Calculated properties

[HSE06 on r²SCAN+rVV10 geometries] Gd,Ta co-doped antipolar orthorhombic Pbca Hf0.5Zr0.5O2 with 12.5% Gd and 12.5% Ta on the cation sites, stress-free, one quasi-random Hf12Zr12Gd4Ta4O64 cell (remark: not checked against measurements): energy relative to the polar Pca21 phase = -5.9 meV per formula unit
[LDA] antipolar orthorhombic Pbca Hf0.5Zr0.5O2 with a tellurium cation fraction of 6.25%, stress-free, one quasi-random Hf15Zr15Te2O64 cell (remark: not checked against measurements): energy relative to the polar Pca21 phase = -7.8 meV per formula unit